## moly disulfide, neutral S vacancy defect (VS) in a sheet, 36-atom supercell at +1.2% equibiaxial in-plane strain, sulfur-rich environment
PET-OMat-S (machine-learned potential) results
formation energy: 2.87 eV

## Sc2PBr3 [P4/mmm], neutral P-on-Br antisite (2-fold site), 24-atom cell, from the pure elements
PBE results
formation energy: 2.90 eV